Calculated properties

According to r2SCAN+rVV10, one Bi atom on free-standing monolayer 1T-PtSe2 with one Pt vacancy (where it lands from below) has a net atomic charge of Bi from Bader analysis of 0.69 e, a μ_Bi (Hirshfeld) of 0.10 μB, a total magnetisation of 1 μB, a r_min(Bi–Pt) of 2.70 Å and a r_min(Bi–Se) of 2.80 Å. According to r2SCAN+rVV10, Bi single atom on pristine 1H-phase MoS2 monolayer, free-standing (as adsorbed) has a net atomic charge of Bi from Bader analysis of 0.16 e, a μ_Bi (Hirshfeld) of 2.56 μB, a total magnetisation of 3 μB and a r_min(Bi–S) of 3.47 Å. At the rev-vdW-DF2 level, one Bi atom on suspended single-layer 1H-TaS2 with two vertically aligned S vacancies, one per face (as adsorbed) shows a net atomic charge of Bi from Bader analysis of 0.34 e, a μ_Bi (Hirshfeld) of 0.00 μB, a total magnetisation of 0 μB and a r_min(Bi–Ta) of 3.05 Å. According to DFT (r2SCAN), an extra Bi atom in hydrogenated amorphous silicon carbonitride (SiCN:H) with 39% H (charge 0, mean over cells) (remark: the glass is a bond-switching model; charge or spin leaves the guest in some cells; an electronic state is unsure) has a Bi Bader charge, transition-state configuration of migration of 0.19 e, a total magnetic moment at the transition state of migration of 1.5 μB, a Bi nearest-neighbor distance at the top of the migration barrier of 2.33 Å and a strain energy of the glass at the transition state of migration of 1.13 eV.